Computed values

DFT-PBE predicts that a neutral O interstitial defect in LaPd2Ge2 (I4/mmm) (supercell of 25 atoms) has a density of states within about 0.4 eV of the Fermi level of 0.531 states/eV per atom. DFT (LDA) predicts that alpha-dibismuth tritelluride has a hole mass (harmonic mean over directions) of 0.134 m_e. In experiments on it, the hole mass is 0.21 m_e (300 K).